First-principles data

[rev-vdW-DF2] fragmentation of surface-bound SiIN(CH₃)₂ into surface-bound N(CH₃)₂ and SiI on the Si-terminated (021) plane of C49-type TiSi₂ (a shortest, b longest) (remark: not checked against measurements): reaction energy (each species adsorbed separately) = -0.43 eV
[optB88-vdW//r2SCAN+rVV10] amorphous TiO₂ with 4.1 OH/nm², reaction MoCl5 → MoCl4* + Cl* at a full inhibitor layer of (dimethylamino)trimethylsilane (bound by SiMe3(NMe2) + H* → SiC3H9* + C2H7N; 3.4 per nm²), A = 1.46 nm² per cell (remark: not checked against measurements; one patch of a glass that a learned potential made): reaction energy (from the separated reactants to the adsorbed products) = -0.72 eV
[r2SCAN+rVV10] amorphous Al2O3 with 7.2 OH per nm², reaction O-[C2H5]* + MoO2Cl2 → O-MoO2Cl* + [C2H5]Cl at a full inhibitor layer of iodoethane (bound by EtI + H* → C2H5* + HI; 4.5 per nm²), 1.11 nm² cell (remark: not checked against measurements; one patch of a glass that a learned potential made; the slab has a lower form): reaction energy (from the separated reactants to the adsorbed products) = -1.03 eV, reaction energy (from the separated reactants to the separated products) = -1.11 eV
[optB88-vdW//rev-vdW-DF2] ring-opening reaction of cyclo[CCHCHCHCH]* to adsorbed CHCHCHCHC over Ru(0001) (remark: not checked against measurements): reaction energy (each species adsorbed separately) = -0.84 eV
[rev-vdW-DF2] the reaction cyclo[C(CHCH)CCHCHCH]* → cyclo[C(CCH)CCHCHCH]* + H* on Ir(211) (remark: not checked against measurements): reaction energy (each species adsorbed separately) = -0.34 eV
[ωB97M-V//r2SCAN+rVV10] amorphous Si₃N₄ film surface with NH₂ and NH site densities of 4.3 and 4.3 nm⁻², respectively, reaction [C2H3O2]* + Mo(cht)(CO)3 → [C2H3O2]Mo(cht)(CO)2* + CO (Mo(cht)(CO)3 = tricarbonyl(cycloheptatriene)molybdenum) at a full inhibitor layer of acetic acid (bound by AcOH + NH2* → C2H3O2* + NH3; 4.3 per nm²), A = 1.16 nm² per cell (remark: not checked against measurements; its edge-sharing tetrahedra may be unusually reactive; one patch of a glass that a learned potential made; the slab has a lower form): reaction energy (from the separated reactants to the adsorbed products) = 0.27 eV, reaction energy (from the separated reactants to the separated products) = 0.48 eV
[rev-vdW-DF2//r2SCAN+rVV10] Si(111) with every top Si atom bearing a single H, etch step (*Si)GeH3 → *SiH + GeH2(g) (GeH2 leaving), surface area of 1.15 nm² per cell (remark: r2SCAN+rVV10 missed its lab check on desorption): reaction energy (to the separated products) = 2.01 eV
[r2SCAN+rVV10//rev-vdW-DF2] the reaction ZnCl* + H* → Zn* + HCl* on Rh(111) (remark: this method puts whole depositions too far uphill; the slab's lower magnetic state isn't used): reaction energy (each species adsorbed separately) = 1.50 eV